First-principles data

Compound & Symmetry & Theory & net magnetic moment μ [μB per atom] \\
\hline
rhombohedral Ac₆TcO₁₂ & R3̄ & r2SCAN & 0.05 \\
rhombohedral YMg₂Cr₃S₈ & R3̄m & r2SCAN & 0.00 \\
Ti6TaAl3 & P21/m & r2SCAN & 0.00 \\
rhombohedral Sc₃Co₇Al₂ & R3̄m & r2SCAN & 0.00 \\
orthorhombic CaFe₂Ga₃ & Cmcm & r2SCAN & 0.00 \\
Co3Ga4 & C2/m & r2SCAN & 0.42 \\
V2Au & C2/m & r2SCAN & 0.00 \\
tetragonal V₅W₄Al & P4/mmm & r2SCAN & 0.00 \\
Li2NpBr6 & P-31c & r2SCAN+rVV10 & 0.00 \\
orthorhombic V₁₂Ge₃P & Pmmm & r2SCAN & 0.04 \\
hexagonal GdZn₃As₃ & P6₃/mmc & r2SCAN & 0.00 \\
monoclinic Cs₃PuBr₇ & Cm & r2SCAN+rVV10 & 0.00 \\
tetragonal Mn₂Fe₄Al₂C & P4/mmm & r2SCAN & 1.74 \\
monoclinic Tl₄USe₄ & C2/m & r2SCAN+rVV10 & 0.22 \\
monoclinic Li₄MnSn₂Se₇ & Cc & r2SCAN+rVV10 & 0.00 \\
hexagonal Y₇Au₃ & P6₃mc & r2SCAN & 0.21 \\
monoclinic Mn₃(PO₄)₂ & P2₁/c & r2SCAN+U & 0.00 \\
cubic Rb₂NaMgF₆ & Fm3̄m & r2SCAN & 0.10 \\
cubic YMnCo₄ & F4̄3m & r2SCAN & 1.68 \\
BaPu(BO3)2 & R-3 & r2SCAN & 0.40 \\
Cs2Pa2NpSe6 & C2/m & r2SCAN+rVV10 & 0.00 \\
monoclinic EuCl₂F & C2/c & r2SCAN & 1.50 \\
monoclinic BaFeN₃ & C2/m & r2SCAN & 0.00 \\
cubic AgAlCr₄S₈ & F4̄3m & r2SCAN & 0.00 \\